First-principles data

Crystal  Space group  Case  Functional  Remark  Result  experimental value
monoclinic KCr2TiF11  C2/m  -  r2SCAN meta-GGA  -  magnetization M 0.40 μB/atom  -
hexagonal Al2NP  P-6m2  -  TASK  doubtful  hole conductivity effective mass (directional harmonic mean) 1.387 m0  -
monoclinic Li4YTaO6  C2  +2.4% uniaxial strain along [100], other dimensions held  DFT (PBEsol)  -  electron effective mass 0.85 m0  -
rock-salt ZnO  -  -  DFT (PBE)  -  total (electronic + ionic) dielectric constant 30.3  ZnO (P63mc): static permittivity = 8.8 (longitudinal-mode transducer)
rhombohedral GaBAsSb  R3m  -  DFT (PBE)  doubtful  DOS near E_F (about ±0.2 eV) 0.346 states/eV per atom  -
luzonite Ga3AlAs4  P-43m  at 2 GPa  rSCAN  -  calculated bandgap energy 1.43 eV  Ga0.75Al0.25As (alloy, F-43m): band gap = 1.81 eV (film, 300 K, direct, reflectivity)
monoclinic MnFePd3Co3  P2/m  +3% biaxial strain in the (010) plane  DFT (PBEsol)  -  DOS near E_F (about ±0.2 eV) 0.934 states/eV per atom; spin polarization around the Fermi energy -52.54 %; highest spin magnetic moment among all atomic sites 3.326 μ_B; energy relative to the unstrained structure 11.56 meV per atom; half-trace of the in-plane stress tensor (compression negative) 4.417 GPa  -
ZnSnO2  I4mm  -  DFT-LDA  -  lowest optical-branch frequency at the BZ center (negative for an imaginary mode) 158.1 cm^-1  -